Computed values

Formula & Symmetry & Functional & Atomic volume [Å3/atom] \\
\hline
Ni2SbSe2 & P63/mmc & r2SCAN+rVV10 & 18.1 \\